Simulation summary

Pb2STe in R3m, +0.5% biaxial strain in the (0001) plane
functional: r2SCAN meta-GGA
lattice constant a: 4.445 Å
lattice parameter c: 86.03 Å
ρ_calc: 7.772 g cm⁻³
nearest-neighbor distance averaged over all atoms: 3.093 Å
minimum distance from Te to its nearest neighbors: 3.233 Å
maximum first-shell Te–neighbour separation r_max: 3.241 Å

Ba3Sr3Ir3Al2Ga in Cm, #8, -1.6% uniaxial strain along [010]
functional: r2SCAN meta-GGA
lattice constant a: 7.559 Å
b lattice parameter: 12.78 Å
lattice parameter c: 9.031 Å
ρ_calc: 5.455 g cm⁻³
nearest-neighbor distance averaged over all atoms: 2.883 Å
minimum distance from Al to its nearest neighbors: 2.473 Å

HfVPt2Se8 in P2/m, spins alternating (001) planes
functional: r²SCAN+D3(BJ)
lattice constant a: 6.219 Å
b lattice parameter: 3.679 Å
lattice parameter c: 11.63 Å
ρ_calc: 7.808 g cm⁻³
nearest-neighbor distance averaged over all atoms: 2.538 Å

Ag2GeTe3 in Cmc21, -4.5% biaxial strain in the (100) plane
functional: HSE06 hybrid DFT
lattice constant a: 14.02 Å
b lattice parameter: 7.409 Å
lattice parameter c: 6.961 Å
ρ_calc: 6.165 g cm⁻³
nearest-neighbor distance averaged over all atoms: 2.625 Å
minimum distance from Te to its nearest neighbors: 2.556 Å

chromium iron gallium nitride Cr2FeGaN in P4/mmm, #123, +2.4% biaxial strain in the (001) plane
functional: GGA-PBEsol
lattice constant a: 3.853 Å
lattice parameter c: 3.694 Å
ρ_calc: 7.375 g cm⁻³
nearest-neighbor distance averaged over all atoms: 2.043 Å
minimum distance from N to its nearest neighbors: 1.847 Å
maximum first-shell N–neighbour separation r_max: 1.927 Å

chromium niobium titanium nitride Cr3NbTi2N6 in P3m1, #156
functional: GGA-PBEsol
lattice constant a: 2.980 Å
lattice parameter c: 14.20 Å
ρ_calc: 6.519 g cm⁻³
nearest-neighbor distance averaged over all atoms: 2.065 Å

Sc6As4TeS in C2/m, #12, +1% uniaxial strain along [001]
functional: r2SCAN meta-GGA
lattice constant a: 6.718 Å
b lattice parameter: 11.67 Å
lattice parameter c: 6.794 Å
ρ_calc: 4.819 g cm⁻³
nearest-neighbor distance averaged over all atoms: 2.679 Å
minimum distance from As to its nearest neighbors: 2.661 Å

indium gold arsenide InAuAs2 in C2/m, #12, +1.6% biaxial strain in the (001) plane
functional: r2SCAN meta-GGA
lattice constant a: 11.76 Å
b lattice parameter: 3.745 Å
lattice parameter c: 4.335 Å
ρ_calc: 8.434 g cm⁻³
nearest-neighbor distance averaged over all atoms: 2.606 Å
minimum distance from As to its nearest neighbors: 2.500 Å